Simulation summary

We ran BSE on r2SCAN on (NO)(AsF6) (nitrosonium hexafluoroarsenate) in Pa-3 (element: O) and found that its E_CBM − E_peak for the first O K-edge XANES peak (BSE) is 8.4 eV and its linear dichroism at the O 1s absorption edge is 0.00 Mb.